Simulation summary

TlCuOsO5 [C2/c]
functional: r²SCAN+U
Tl 6s PDOS per atom integrated over occupied states: 1.5
band center ε_6s − EF of occupied Tl states: -3.77 eV
Tl 6p PDOS per atom integrated over occupied states: 0.6
band center ε_6p − EF of occupied Tl states: -4.17 eV
Cu 3d PDOS per atom integrated over occupied states: 9.4
band center ε_3d − EF of occupied Cu states: -2.90 eV

rhombohedral BiI3 [R-3]
functional: r²SCAN+rVV10
Bi 6s PDOS per atom integrated over occupied states: 2.0
Bi 6s-band center vs. VBM (occupied states): -9.98 eV
Bi 6p PDOS per atom integrated over occupied states: 2.3
I 5p PDOS per atom integrated over occupied states: 5.2
I 5p-band center vs. VBM (occupied states): -1.27 eV

MnGaRuO6 [P4_2nm]
functional: r²SCAN+U
Mn 3d PDOS per atom integrated over occupied states: 4.8
band center ε_3d − EF of occupied Mn states: -4.65 eV
Ga 4s PDOS per atom integrated over occupied states: 0.5
band center ε_4s − EF of occupied Ga states: -6.80 eV
Ga 4p PDOS per atom integrated over occupied states: 0.7
band center ε_4p − EF of occupied Ga states: -4.99 eV

Y3Mg4 [I4/mmm]
functional: DFT-r2SCAN
Y 4d PDOS per atom integrated over occupied states: 2.4
band center ε_4d − EF of occupied Y states: -0.94 eV

CsSrFeF6 [Imma]
functional: r²SCAN+U
Cs 5p PDOS per atom integrated over occupied states: 6.0
Cs 5p-band center vs. VBM (occupied states): -4.91 eV
Fe 3d PDOS per atom integrated over occupied states: 5.5
Fe 3d-band center vs. VBM (occupied states): -5.25 eV
F 2p PDOS per atom integrated over occupied states: 5.7
F 2p-band center vs. VBM (occupied states): -2.06 eV

RhPt2Ge4 [R-3m]
functional: DFT-r2SCAN
Ge 4p PDOS per atom integrated over occupied states: 2.5
band center ε_4p − EF of occupied Ge states: -4.18 eV

LiAg3Pt2O6 [C2/m]
functional: DFT-r2SCAN
Ag 4d PDOS per atom integrated over occupied states: 9.7
Ag 4d-band center vs. VBM (occupied states): -3.37 eV
Pt 5d PDOS per atom integrated over occupied states: 7.6
Pt 5d-band center vs. VBM (occupied states): -3.74 eV
O 2p PDOS per atom integrated over occupied states: 5.0
O 2p-band center vs. VBM (occupied states): -4.01 eV

CsBr2F11 [I4/mcm]
functional: DFT-r2SCAN
Cs 5p PDOS per atom integrated over occupied states: 6.0
Cs 5p-band center vs. VBM (occupied states): -4.89 eV
Br 4p PDOS per atom integrated over occupied states: 2.1
Br 4p-band center vs. VBM (occupied states): -7.46 eV
F 2p PDOS per atom integrated over occupied states: 5.4
F 2p-band center vs. VBM (occupied states): -2.95 eV